TiPdNi₂O₆ [No. 146] / r²SCAN+U / spontaneous polarization 90.1 μC cm⁻² / upper bound on the polarization switching barrier 159 meV atom⁻¹ / upper bound on the polar well depth 56.3 meV atom⁻¹ / upper bound on the ideal switching field 87.2 MV/cm / energy difference ΔE (non-polar reference minus polar structure) 56.3 meV atom⁻¹
AlInTe₃ [No. 9] / r²SCAN+rVV10 and r²SCAN / elastic stiffness C46 -6.1 GPa